First-principles data

Q: What does LDA give for copper indium oxide [P3m1]?
A: The theoretical Eg is 0.00 eV.